With MEAM (force field), we obtain for VNi<sub>5</sub> (C2/m, No. 12) a G<sub>H</sub> of 108.7 GPa, a Hill-averaged Young's modulus of 274.6 GPa, a Poisson's ratio (Voigt–Reuss–Hill average) of 0.263, a longitudinal wave velocity of the polycrystalline aggregate of 6.432 km/s, a polycrystalline transverse sound velocity of 3.648 km/s and a Debye temperature from elastic wave velocities of 532.5 K.